According to DFT-r2SCAN, Sc$_6$PtSe$_2$ [P-62m, no. 189] has a bare intraband plasma frequency ħω_p of 2.24 eV, a minimum unscreened ħω_p over polarizations of 1.35 eV, a lowest plasmon energy of 9.99 eV, a plasmonic quality factor −ε$_1$/ε$_2$ at 633 nm of 0.29, a solar absorptivity of the opaque material of 45 % and a T$_{lum}$ (film thickness 10 nm) of 35 %. According to DFT-r2SCAN, Sr3Pt2Ga3 [Cmcm] has a bare intraband plasma frequency ħω_p of 3.02 eV, a minimum unscreened ħω_p over polarizations of 1.71 eV, a lowest plasmon energy of 11.90 eV, a plasmonic quality factor −ε$_1$/ε$_2$ at 633 nm of 0.33, a solar absorptivity of the opaque material of 41 % and a T$_{lum}$ (film thickness 10 nm) of 38 %. At the DFT-r2SCAN level, CaLaAuGe [F-43m] shows a bare intraband plasma frequency ħω_p of 1.55 eV, a lowest plasmon energy of 8.42 eV, a solar absorptivity of the opaque material of 42 %, a T$_{lum}$ (film thickness 10 nm) of 21 % and an absorptive part ε$_2$ of the interband dielectric function averaged from 800 to 2500 nm of 43. At the DFT-r2SCAN level, Mg$_4$Zr$_3$ [I4/mmm, no. 139] shows a bare intraband plasma frequency ħω_p of 3.77 eV, a minimum unscreened ħω_p over polarizations of 2.00 eV, a plasmonic quality factor −ε$_1$/ε$_2$ at 633 nm of 0.15, a solar absorptivity of the opaque material of 39 %, a T$_{lum}$ (film thickness 10 nm) of 21 % and an absorptive part ε$_2$ of the interband dielectric function averaged from 800 to 2500 nm of 39. According to DFT-r2SCAN, LaMgCo$_2$Ge$_2$ [P4mm, no. 99] has a bare intraband plasma frequency ħω_p of 3.07 eV, a minimum unscreened ħω_p over polarizations of 2.01 eV, a lowest plasmon energy of 14.66 eV, a solar absorptivity of the opaque material of 52 %, a T$_{lum}$ (film thickness 10 nm) of 30 % and a width of the hyperbolic region of 0.00 eV. According to DFT-r2SCAN, Y$_3$MgPt$_{12}$ [P4/mmm, no. 123] has a bare intraband plasma frequency ħω_p of 4.30 eV, a minimum unscreened ħω_p over polarizations of 3.36 eV, a solar absorptivity of the opaque material of 41 %, a T$_{lum}$ (film thickness 10 nm) of 13 %, a width of the hyperbolic region of 0.00 eV and an absorptive part ε$_2$ of the interband dielectric function averaged from 800 to 2500 nm of 28. According to DFT-r2SCAN, Sc2ZrNi4Ge2Si2 [Immm] has a bare intraband plasma frequency ħω_p of 2.79 eV, a minimum unscreened ħω_p over polarizations of 2.14 eV, a lowest plasmon energy of 17.53 eV, a solar absorptivity of the opaque material of 47 %, a T$_{lum}$ (film thickness 10 nm) of 25 % and a width of the hyperbolic region of 0.00 eV. At the DFT-r2SCAN level, Mg$_5$Au$_6$Ga [Immm, no. 71] shows a bare intraband plasma frequency ħω_p of 7.26 eV, a minimum unscreened ħω_p over polarizations of 6.95 eV, a lowest plasmon energy of 14.17 eV, a plasmonic quality factor −ε$_1$/ε$_2$ at 633 nm of 1.8, a solar absorptivity of the opaque material of 16 % and a T$_{lum}$ (film thickness 10 nm) of 20 %. According to DFT-r2SCAN, LuMn2Si2 [I4/mmm] has a bare intraband plasma frequency ħω_p of 3.45 eV, a minimum unscreened ħω_p over polarizations of 3.32 eV, a lowest plasmon energy of 17.54 eV, a solar absorptivity of the opaque material of 47 %, a T$_{lum}$ (film thickness 10 nm) of 27 % and a width of the hyperbolic region of 0.00 eV. According to DFT-r2SCAN, Y$_4$HfAs$_5$ [I4/m, no. 87] has a bare intraband plasma frequency ħω_p of 3.44 eV, a lowest plasmon energy of 0.94 eV, an above-plasmon transparency window width of 0.00 eV, a solar absorptivity of the opaque material of 62 %, a T$_{lum}$ (film thickness 10 nm) of 36 % and a width of the hyperbolic region of 0.00 eV. At the DFT-r2SCAN level, TaNb$_{14}$Sb [P4/mmm, no. 123] shows a bare intraband plasma frequency ħω_p of 5.32 eV, a lowest plasmon energy of 21.07 eV, a plasmonic quality factor −ε$_1$/ε$_2$ at 633 nm of 0.30, a solar absorptivity of the opaque material of 34 %, a T$_{lum}$ (film thickness 10 nm) of 23 % and a width of the hyperbolic region of 0.00 eV. At the r²SCAN+rVV10 level, Y$_3$BiTe$_2$ [Immm, no. 71] shows a bare intraband plasma frequency ħω_p of 4.71 eV, a minimum unscreened ħω_p over polarizations of 4.43 eV, a lowest plasmon energy of 1.53 eV, an above-plasmon transparency window width of 0.00 eV, a solar absorptivity of the opaque material of 55 % and a T$_{lum}$ (film thickness 10 nm) of 57 %. According to DFT-r2SCAN, CaSc(BO3)2 [R-3] has a bare intraband plasma frequency ħω_p of 1.18 eV, a minimum unscreened ħω_p over polarizations of 0.49 eV, a solar absorptivity of the opaque material of 89 %, a T$_{lum}$ (film thickness 10 nm) of 91 %, a width of the hyperbolic region of 0.00 eV and an absorptive part ε$_2$ of the interband dielectric function averaged from 800 to 2500 nm of 2.9. According to DFT-r2SCAN, Y2Rh2Al [Immm] has a bare intraband plasma frequency ħω_p of 3.72 eV, a minimum unscreened ħω_p over polarizations of 2.56 eV, a lowest plasmon energy of 12.80 eV, a solar absorptivity of the opaque material of 44 %, a T$_{lum}$ (film thickness 10 nm) of 33 % and a width of the hyperbolic region of 0.00 eV. At the DFT-r2SCAN level, LaCu$_4$GeP$_2$ [P4/nmm, no. 129] shows a bare intraband plasma frequency ħω_p of 4.42 eV, a minimum unscreened ħω_p over polarizations of 4.17 eV, a lowest plasmon energy of 15.51 eV, a solar absorptivity of the opaque material of 45 %, a T$_{lum}$ (film thickness 10 nm) of 23 % and a width of the hyperbolic region of 0.00 eV. At the DFT-r2SCAN level, Ca3Ni4Ga7 [C2/m] shows a bare intraband plasma frequency ħω_p of 3.80 eV, a minimum unscreened ħω_p over polarizations of 2.91 eV, a lowest plasmon energy of 13.67 eV, a plasmonic quality factor −ε$_1$/ε$_2$ at 633 nm of 0.40, a solar absorptivity of the opaque material of 35 % and a T$_{lum}$ (film thickness 10 nm) of 24 %.